formula	space group	method	E_form [eV per atom]
monoclinic In2Cu2STe3	C2	PBEsol	-0.28